## amorphous In-Ga-Zn oxide (In:Ga:Zn = 4:1:1), O atom (bonded to 3 In and 1 Zn at 2.11 to 2.42 Å), defect-free, quenched sample 4
LAK on r²SCAN geometries results
remark: such values missed their lab check; a learned potential made the glass
¹⁷O quadrupole coupling C_Q (eQV_zz/h): 4.10 MHz

## bare NiAl(110)
RPBE results
vacuum work function: 4.61 eV

## tetragonal P42/nmc phase of ZrO₂ with La (6.25% of cation sites) and Ge (3.12% of cation sites), charge-balanced by vacancies on 1.56% of the O sublattice, 0 GPa, Zr₂₉La₂GeO₆₃ quasirandom supercell, single configuration
DFT-PBEsol results
remark: the same calculation in r2SCAN+rVV10 missed its lab check
direction-averaged clamped-strain static permittivity: 39.0
smallest principal component of the clamped static dielectric tensor: 24.8
middle principal static relative permittivity at fixed strain: 43.0
largest principal static relative permittivity ε^S: 49.1

## amorphous form of Ga₂O₃, Ga atom (bonded to 5 O; 3.34 Å from the defect) at an O vacancy (charge 0; the missing O was bonded to 3 Ga; nearest metals Ga at 1.3 Å, Ga at 1.7 Å, Ga at 2.4 Å, Ga at 3.3 Å and Ga at 3.7 Å)
LAK on r²SCAN geometries results
remark: such values missed their lab check; a learned potential made the glass
⁷¹Ga quadrupole coupling C_Q (eQV_zz/h): 12.4 MHz

## acetylacetone (enol) adsorbed on Si(100)-(2×1), with one NH2 and one H on each dimer, and every NH2 on the same side of the row, not dissociated, surface concentration 0.85E14 cm-2
HSE06-D3//r²SCAN+rVV10 results
remark: not checked against measurements; at best metastable, as a reacted form is lower in r2SCAN+rVV10
adsorption energy, defined as E(adsorbate/surface) − E(surface) − E(free adsorbate): -0.58 eV

## amorphous HfO₂ with 6.7 OH/nm², reaction C3H9Si* + H2O → C3H10OSi + H* at a full inhibitor layer of methoxytrimethylsilane (bound by SiMe3(OMe) + H* → SiC3H9* + CH4O; 2.5 per nm²), surface cell area 1.19 nm²
rev-vdW-DF2//r²SCAN+rVV10 results
remark: r2SCAN+rVV10 missed its lab check on layers' densities and losses; one patch of a glass that a learned potential made
barrier height measured from the adsorbed state: 2.03 eV
apparent activation energy relative to the separated reactants: 1.18 eV
energy change of reaction from isolated reactants to adsorbed products: -0.21 eV
overall reaction energy, separated reactants to separated products: 0.41 eV
energy required to desorb the gaseous product: 0.62 eV

## O vacancy near the interface of ZrO₂/SiO₂ on Si(001), site bound to 2 Si in amorphous SiO₂, 2.2 Å from interface 1, where SiO₂ meets the upper (001) face of silicon
DFT-HSE06 results
remark: one site in one model; one charge is only metastable; not converged with the cell's size; this method missed its lab check
trap energy ET − EV for the +2/+1 transition, referenced to the Si valence band: -0.83 eV
(+2/+1) charge transition level below the CBM of Si: 1.96 eV
(+2/+1) charge transition level above the VBM of amorphous SiO₂: 2.96 eV
EC − Et (+2/+1, a-SiO₂): 4.51 eV
(+2/+1) charge transition level above the VBM of amorphous ZrO₂: 2.26 eV
EC − Et (+2/+1, a-ZrO₂): 2.80 eV

## chlorine interstitial in low-density a-InGaZnO₄ with a density of 5.24 g cm⁻³, at a site where it rests at charge -1 as a chloride ion, with Cl bonded to In at 2.43 Å, Fermi level at the conduction band minimum, against ½Cl2
HSE06 (relaxed in HSE06) results
remark: a learned potential made the glass; not checked against measurements; one site in one model
defect formation energy E^f[X^q] for q = -1: -0.91 eV

## 3C-carborundum, fluorine substituting for carbon (F_C), off-centre F configuration, q = +1, n_def = 1 × 10^20 cm^-3, phonon–electron scattering omitted
r²SCAN + T-matrix and Boltzmann transport results
remark: this method missed its lab check on dopants that give free carriers; the defect's scattering is probably a little low; may not be converged in the phonon mesh; its structure depends on the supercell's size
κ_lat at 300 K with the defect modeled as a pure force-constant perturbation: 214 W m⁻¹ K⁻¹

## Ca-V codoped zincblende AlN with 4.17% and 2.08% of the cations replaced, respectively, 0 GPa, Al₄₅Ca₂VN₄₈ quasirandom supercell, single configuration
r²SCAN+rVV10 results
remark: not checked against measurements
unit-cell parameter a: 4.403 Å

## SiBr₂Cl₂ adsorbed on the Si-terminated C54 TiSi₂(111) surface
optB88-vdW//rev-vdW-DF2 results
remark: the same calculation in rev-vdW-DF2 missed its lab check on binding energies
ΔG_ads (harmonic approximation, 200 °C, 10 Pa): 0.74 eV
ΔG_ads (harmonic approximation, 300 °C, 10 Pa): 1.00 eV
ΔG_ads (harmonic approximation, 400 °C, 10 Pa): 1.25 eV

## Al₂O₃ layer on the (0001) surface of Al₀.₂₅Ga₀.₇₅N, Ga atom (bonded to 4 N at 1.95 to 1.97 Å; 1.6 Å into the Al0.25Ga0.75N from the interface at the N face (000-1) of Al0.25Ga0.75N) in a stack
PBEsol ΔSCF on HSE06 geometries results
remark: atoms' shifts narrowly missed their lab check; one small model of the interface; the glass has partly ordered
Ga 2p binding energy shift relative to the average inside the Al₀.₂₅Ga₀.₇₅N layer: 0.07 eV
initial-state Ga 2p CLS (vs. Al₀.₂₅Ga₀.₇₅N interior average): 0.02 eV
core-hole screening contribution to the Ga 2p shift with respect to the average line in the interior of the Al₀.₂₅Ga₀.₇₅N: 0.05 eV

## NH₃ on GaN(101̄0) with OH on all top Ga sites and H on all top N sites, one per site, not dissociated, surface concentration 1.01E14 cm-2
HSE06-D3//r²SCAN+rVV10 results
remark: not checked against measurements
adsorption energy, defined as E(adsorbate/surface) − E(surface) − E(free adsorbate): -0.53 eV

## clean TiN(100) surface, RuO4 adsorbed on a full inhibitor layer of 3-hexyne (bound by hexyne → C6H9* + ½ H2; 2.8 per nm²), surface cell area 1.78 nm²
transition-state theory on r²SCAN+rVV10 results
remark: not checked against measurements; its electronic state is in doubt; with estimated vibrations
Arrhenius desorption activation energy of the intact molecule at 250 °C: 4.73 eV
log10 of the desorption prefactor of the molecularly adsorbed species in s⁻¹ at 250 °C: 17.8
log10 of the first-order rate constant for molecular desorption in s⁻¹ at 150 °C: -38.6
log10 of the first-order rate constant for molecular desorption in s⁻¹ at 250 °C: -27.8
log10 of the first-order rate constant for molecular desorption in s⁻¹ at 350 °C: -20.5

## clean Mo(110), ordered monolayer of the carboxylic acid C13H26O2 (R-COOH → RCOO* + ½ H2, R = dodecyl), 1-molecule cell, 3.58 molecules/nm²
BEEF-vdW on rev-vdW-DF2 geometries results
remark: not checked against measurements
work function of the surface without the monolayer: 4.79 eV

## Pd₂Si (dipalladium silicide) (No. 189), 0.2 at.% Pd-rich
RPBE + transition-state theory with r²SCAN vibrations results
remark: the same calculation in r2SCAN missed its lab check on diffusion in compounds; a lower path may exist; may not be converged with the cell's size; the crystal distorts easily, so it may depend on the cell
Ea of Si net-transport diffusivity (not tracer) at 300 °C, ⊥ c: 1.95 eV